Calculated properties

crystal  symmetry  system  functional  remark  result
Y2FeC2  C2/m, monoclinic  (001) surface plane, t_film = 16.9 Å  MACE-MPA-0 (machine-learned potential)  -  surface formation energy 1.76 J/m²
HfZn3Ga3  R-3m, rhombohedral  -  vdW-DF3-opt2  -  near-Fermi-level density of states (DOS, window half-width ≈ 0.4 eV) 0.282 states/eV per atom
Pt4Ag  I4/m, tetragonal  -  MACE-MPA-0 (machine-learned potential)  -  single-crystal elastic constant C44 68.78 GPa; Poisson's ratio (Hill) 0.381; longitudinal sound velocity v_l (polycrystalline) 3.787 km/s; polycrystalline transverse sound velocity 1.663 km/s; Debye temperature Θ_D from the average sound velocity 222.3 K
Sc2Se3  R-3m, rhombohedral  two-dimensional crystal, layer count 1  TASK  -  E_vac − E_VBM 6.88 eV
LiAgPbMnCl6  R3, rhombohedral  -  HISS  -  harmonic mean of the directional hole effective masses 0.872 m₀; arithmetic mean of the Voigt and Reuss shear moduli 10.55 GPa; Hill-averaged Young's modulus 28.33 GPa; frequency of the highest optical mode at Γ in the computed cell 253.1 cm⁻¹; largest local magnetic moment (spin contribution) 4.658 Bohr magnetons; mixing enthalpy with respect to R-3 Ag2PbMnCl6 and R-3 Li2PbMnCl6 3.556 meV atom⁻¹
LiNbO2  R3m, rhombohedral  (11-20) surface plane, t_film = 8.7 Å  HISS+SOC  -  E_vac − E_VBM 3.54 eV
ZrS2  -  Se substituting for S in a sheet, 5.56% Se  DFT (PBEsol)  -  E_vac − E_VBM 6.32 eV
NiSnBi  -  (11-20) film, about 8 Å thick (on the ordered crystal's own axes), with Sb for the outermost Sn  vdW-DF-cx  doubtful  near-Fermi-level density of states (DOS, window half-width ≈ 0.2 eV) 0.446 states/eV per atom
V6MnIn  Pm-3, cubic  neutral vanadium vacancy, 32 atoms per supercell, pure elements as reference  DFT (PBEsol)  -  ΔE_f 2.83 eV
Cs2KCdF6  C2/m, monoclinic  neutral fluorine vacancy (4-fold site), 30 atoms per supercell  GAM  -  near-Fermi-level density of states (DOS, window half-width ≈ 0.4 eV) 0.750 states/eV per atom
Hf3Al2  P4_2/mnm, tetragonal  (100) surface plane, t_film = 7.5 Å  HISS  -  near-Fermi-level density of states (DOS, window half-width ≈ 0.2 eV) 0.721 states/eV per atom
Ca5CoO6  C2/m, monoclinic  -  DFT (r2SCAN)  doubtful: two programs disagree under PBEsol  calculated width of the largest electronic gap close to E_F 1.578 eV; calculated ε(lowest unoccupied) − ε(highest occupied) 1.578 eV
Cu2Te2O5Cl2  P-4, tetragonal  chlorine-site bromine, substitution level 1/8  hybrid DFT (HSE06)  not the ground state; doubtful  calculated width of the largest electronic gap close to E_F 2.962 eV
SrMg3Cu  P2_1/m, monoclinic  (110) surface plane, t_film = 8.1 Å  r2SCAN+rVV10  -  surface formation energy 0.79 J/m²
Pt4ZnIn2Ga  Fmm2, orthorhombic  -  hybrid DFT (HSE06)  -  calculated band gap 0.00 eV
MoRu2Ni  -  thin film exposing the (100) face, ~8 Å slab cut parallel to {11-20} of the hexagonal parent structure, with Co occupying the outermost Ni sites  DFT (PBEsol)  -  total magnetic moment per atom 0.15 μ_B/atom